First-principles data

BaCa2Te3 (#164) | HSE06 with spin–orbit coupling | undoped Seebeck coefficient at 900 K in the density-of-states scattering model -9 uV/K
Ge2TeSe (Pmc21) | r²SCAN with spin–orbit coupling (remark: The undoped crystal's own electrons and holes change the coefficient by 10 μV/K or more up to 10¹⁹ per cm³ at 600 K and up to 10²⁰ at 900 K, and the second set's often at heavier doping and lower temperature too. Those values hang on the gap, and on giving electrons and holes the same relaxation time. r2SCAN usually makes a gap too narrow. HSE06 gives these bands a gap of 0.36 eV) | undoped Seebeck coefficient at room temperature in the density-of-states scattering model 51 uV/K
NbSeCl3 (#13) | HSE06 with spin–orbit coupling | undoped Seebeck coefficient at 900 K in the density-of-states scattering model -55 uV/K
HfGeTe (P4/nmm) | HSE06 with spin–orbit coupling | undoped Seebeck coefficient at room temperature in the density-of-states scattering model 7 uV/K | undoped Seebeck coefficient at 600 K in the density-of-states scattering model 12 uV/K | undoped Seebeck coefficient at 900 K in the density-of-states scattering model 17 uV/K
Cu2CdSnTe2S2 (Fmm2) | HSE06 with spin–orbit coupling | undoped Seebeck coefficient at room temperature in the density-of-states scattering model -840 uV/K | undoped Seebeck coefficient at 600 K in the density-of-states scattering model -428 uV/K | undoped Seebeck coefficient at 900 K in the density-of-states scattering model -294 uV/K
Nb5Ga13 (Cmmm) | r²SCAN with spin–orbit coupling (remark: The undoped crystal's own electrons and holes change the coefficient by 10 μV/K or more up to 10²¹ per cm³ at 300 K, up to 10²¹ at 600 K and up to 10²¹ at 900 K, and the second set's often at heavier doping and lower temperature too. Those values hang on the overlap, and on giving electrons and holes the same relaxation time. HSE06 gives these bands no gap) | undoped Seebeck coefficient at room temperature in the density-of-states scattering model 1 uV/K | undoped Seebeck coefficient at 600 K in the density-of-states scattering model 1 uV/K | undoped Seebeck coefficient at 900 K in the density-of-states scattering model 5 uV/K
Ca3GaAs3 (#62) | r²SCAN with spin–orbit coupling (remark: The undoped crystal's own electrons and holes change the coefficient by 10 μV/K or more up to 10¹⁹ per cm³ at 900 K, and the second set's often at heavier doping and lower temperature too. Those values hang on the gap, and on giving electrons and holes the same relaxation time. r2SCAN usually makes a gap too narrow. HSE06 gives these bands a gap of 0.95 eV) | undoped Seebeck coefficient at room temperature in the density-of-states scattering model 418 uV/K | undoped Seebeck coefficient at 600 K in the density-of-states scattering model 8 uV/K
CuIn2PSe2 (#119) | HSE06 with spin–orbit coupling | undoped Seebeck coefficient at 600 K in the density-of-states scattering model -624 uV/K | undoped Seebeck coefficient at 900 K in the density-of-states scattering model -402 uV/K
shcherbinaite (vanadia) | r²SCAN with spin–orbit coupling | undoped Seebeck coefficient at 900 K in the density-of-states scattering model -180 uV/K
Sr3Ge2N2 (#11) | HSE06 with spin–orbit coupling | undoped Seebeck coefficient at room temperature in the density-of-states scattering model -6 uV/K
WMo2Se6 (#156) | HSE06 with spin–orbit coupling | undoped Seebeck coefficient at 600 K in the density-of-states scattering model 932 uV/K
Y2Ti2O5Se2 (I4/mmm) | r²SCAN with spin–orbit coupling (remark: The undoped crystal's own electrons and holes change the coefficient by 10 μV/K or more up to 10¹⁹ per cm³ at 600 K and up to 10²⁰ at 900 K, and the second set's often at heavier doping and lower temperature too. Those values, of which some even have their sign reversed, hang on the gap, and on giving electrons and holes the same relaxation time. r2SCAN usually makes a gap too narrow. HSE06 gives these bands a gap of 1.13 eV) | undoped Seebeck coefficient at 900 K in the density-of-states scattering model 3 uV/K
Yb4Mg4Fe3H22 (#215) | HSE06 with spin–orbit coupling (remark: The holes are so heavy that they may hop rather than move in bands, which the calculation assumes) | undoped Seebeck coefficient at 900 K in the density-of-states scattering model -683 uV/K
copper silver sulfide (#62) | r²SCAN with spin–orbit coupling (remark: The undoped crystal's own electrons and holes change the coefficient by 10 μV/K or more up to 10¹⁸ per cm³ at 600 K and up to 10¹⁹ at 900 K, and the second set's often at heavier doping and lower temperature too. Those values, of which some even have their sign reversed, hang on the gap, and on giving electrons and holes the same relaxation time. r2SCAN usually makes a gap too narrow) | undoped Seebeck coefficient at room temperature in the density-of-states scattering model 388 uV/K | undoped Seebeck coefficient at 600 K in the density-of-states scattering model 59 uV/K | undoped Seebeck coefficient at 900 K in the density-of-states scattering model -5 uV/K
ThGa2 (#191) | HSE06 with spin–orbit coupling | undoped Seebeck coefficient at room temperature in the density-of-states scattering model -6 uV/K | undoped Seebeck coefficient at 600 K in the density-of-states scattering model -12 uV/K | undoped Seebeck coefficient at 900 K in the density-of-states scattering model -11 uV/K
PrPt2 (Fd-3m) | HSE06 | undoped Seebeck coefficient at room temperature in the density-of-states scattering model 7 uV/K | undoped Seebeck coefficient at 600 K in the density-of-states scattering model 10 uV/K | undoped Seebeck coefficient at 900 K in the density-of-states scattering model 12 uV/K
Ba2AgCuS2F2 (#115) | r²SCAN with spin–orbit coupling | undoped Seebeck coefficient at 900 K in the density-of-states scattering model -1038 uV/K
BaMg2Pb2 (P4/nmm) | HSE06 with spin–orbit coupling | undoped Seebeck coefficient at room temperature in the density-of-states scattering model -33 uV/K
Ag3VSe2S2 (#35) | HSE06 with spin–orbit coupling (remark: The electrons are so heavy that they may hop rather than move in bands, which the calculation assumes) | undoped Seebeck coefficient at 900 K in the density-of-states scattering model 874 uV/K
6R-calcium disilicide | HSE06 with spin–orbit coupling | undoped Seebeck coefficient at room temperature in the density-of-states scattering model -9 uV/K
HgAu2F8 (#124) | r²SCAN with spin–orbit coupling | undoped Seebeck coefficient at 900 K in the density-of-states scattering model -1091 uV/K
C14H16N2O8Zn (P-1) | r²SCAN with spin–orbit coupling | undoped Seebeck coefficient at 900 K in the density-of-states scattering model 343 uV/K
FeTiTe (#216) | HSE06 with spin–orbit coupling | undoped Seebeck coefficient at 900 K in the density-of-states scattering model 798 uV/K
BaMg5Sb4 (#164) | r²SCAN with spin–orbit coupling (remark: The undoped crystal's own electrons and holes change the coefficient by 10 μV/K or more up to 10¹⁸ per cm³ at 600 K and up to 10¹⁹ at 900 K, and the second set's often at heavier doping and lower temperature too. Those values, of which some even have their sign reversed, hang on the gap, and on giving electrons and holes the same relaxation time. r2SCAN usually makes a gap too narrow. HSE06 gives these bands a gap of 0.65 eV) | undoped Seebeck coefficient at 900 K in the density-of-states scattering model 37 uV/K
CaPtGe2 (#71) | r²SCAN with spin–orbit coupling (remark: The undoped crystal's own electrons and holes change the coefficient by 10 μV/K or more up to 10²¹ per cm³ at 300 K, up to 10²¹ at 600 K and up to 10²¹ at 900 K, and the second set's often at heavier doping and lower temperature too. Those values, of which some even have their sign reversed, hang on the overlap, and on giving electrons and holes the same relaxation time. HSE06 gives these bands no gap) | undoped Seebeck coefficient at room temperature in the density-of-states scattering model -9 uV/K | undoped Seebeck coefficient at 900 K in the density-of-states scattering model -7 uV/K
YCuSnSe2S (#63) | HSE06 with spin–orbit coupling | undoped Seebeck coefficient at 900 K in the density-of-states scattering model 287 uV/K
Sr3SnTe4 (#123) | HSE06 with spin–orbit coupling | undoped Seebeck coefficient at 600 K in the density-of-states scattering model 15 uV/K | undoped Seebeck coefficient at 900 K in the density-of-states scattering model 30 uV/K
CdPd3O4 (#223) | HSE06 with spin–orbit coupling | undoped Seebeck coefficient at room temperature in the density-of-states scattering model -453 uV/K | undoped Seebeck coefficient at 600 K in the density-of-states scattering model -287 uV/K | undoped Seebeck coefficient at 900 K in the density-of-states scattering model -213 uV/K
trisodium arsenide (#194) | r²SCAN with spin–orbit coupling (remark: The undoped crystal's own electrons and holes change the coefficient by 10 μV/K or more up to 10¹⁸ per cm³ at 600 K and up to 10¹⁹ at 900 K, and the second set's often at heavier doping and lower temperature too. Those values, of which some even have their sign reversed, hang on the gap, and on giving electrons and holes the same relaxation time. r2SCAN usually makes a gap too narrow. HSE06 gives these bands a gap of 0.66 eV) | undoped Seebeck coefficient at room temperature in the density-of-states scattering model -994 uV/K
BiInS2 (C2/c) | r²SCAN with spin–orbit coupling (remark: The undoped crystal's own electrons and holes change the coefficient by 10 μV/K or more up to 10²¹ per cm³ at 300 K, up to 10²¹ at 600 K and up to 10²¹ at 900 K, and the second set's often at heavier doping and lower temperature too. Those values, of which some even have their sign reversed, hang on the overlap, and on giving electrons and holes the same relaxation time. r2SCAN can close a real gap. HSE06 gives these bands no gap) | undoped Seebeck coefficient at room temperature in the density-of-states scattering model -3 uV/K | undoped Seebeck coefficient at 600 K in the density-of-states scattering model -6 uV/K | undoped Seebeck coefficient at 900 K in the density-of-states scattering model -9 uV/K
Cu2GaAlO4 (#164) | r²SCAN with spin–orbit coupling | undoped Seebeck coefficient at 900 K in the density-of-states scattering model -897 uV/K
lead carbodiimide (#62) | r²SCAN with spin–orbit coupling | undoped Seebeck coefficient at 900 K in the density-of-states scattering model -920 uV/K